First-principles data

When BPS2O2 in C2 is calculated with RPBE (remark: doubtful: it includes the strain energy of another functional's geometry), the enthalpy of mixing ΔH_mix from the I-4 end members BPO4 and BPS4 is 148.1 meV/atom.